GGA-PBEsol gives nitrogen-doped polar orthorhombic HfO$_2$ (space group Pca2_1), N on 3.12% of anion sites, compensating V_O on 1.56% of O sites (film normal (111), +2% biaxial strain, Hf$_{32}$O$_{61}$N$_2$ supercell, collective polarization reversal by polar-spacer layer role swap) (remark: not checked against measurements; another path to the same state is lower) a polarization switching barrier of 81.4 meV per formula unit.

rev-vdW-DF2 gives the reaction WCl6(g) + 3 CH3CH(CH3)OH(g) → W(s) + 3 CH3C(CH3)O(g) + 6 HCl(g) (remark: this method missed its lab check, putting depositions too far uphill) a reaction energy (electronic) of 3.47 eV, a ΔG$_{rxn}$ (200 °C, each gas at 1 bar) of -0.93 eV, a ΔG$_{rxn}$ (300 °C, each gas at 1 bar) of -1.69 eV and a ΔG$_{rxn}$ (400 °C, each gas at 1 bar) of -2.45 eV.